Computed values

TaNb3Pd8 (Immm) | DFT-r2SCAN (remark: doubtful: the cell and its end members may not have kept one structure) | excess enthalpy over a mechanical mixture of I4/mmm TaPd2 and I4/mmm NbPd2: 0.207 meV atom⁻¹